First-principles data

Within r2SCAN, the (10-12) surface of YGaGe (P63/mmc) is found to have a WF of 4.06 eV.
Within r2SCAN, a (111)-oriented surface of potassium hexaboride (KB6) (Pm-3m, no. 221) is found to have a WF of 4.49 eV.
A (011)-oriented surface of SiW2 (Fddd, no. 70) was studied in r2SCAN, where its WF equals 4.30 eV.
A (11-20)-oriented surface of γ2-Al8Mn5 (R3m, no. 160) was studied in r2SCAN, where its WF equals 4.31 eV.
A (01-15)-oriented surface of Au4Cu (R-3m, no. 166) was studied in r2SCAN, where its WF equals 5.12 eV.
A (111)-oriented surface of Ga2ScZn (P4/mmm, no. 123) was studied in r2SCAN, where its WF equals 4.17 eV.
Within r2SCAN, a (201)-oriented surface of Pd4SrTe2 (P4_2/mnm, no. 136) is found to have a WF of 4.12 eV.
A (301)-oriented surface of Ta8Ti (I4/mmm, no. 139) was studied in PBEsol, where its WF equals 4.81 eV.
Within r2SCAN, a (0001)-oriented surface of Ni2In-type dicobalt germanide is found to have a WF of 4.35 eV.
The (201) surface of SrMg3Ga2 (C2/m) was studied in r2SCAN, where its WF equals 3.03 eV.
Within r2SCAN, the (041) surface of CaHgCd2 (Cmcm) is found to have a WF of 3.55 eV.
Within r2SCAN, a (201)-oriented surface of AlZr2 (I4/mcm, no. 140) is found to have a WF of 3.69 eV.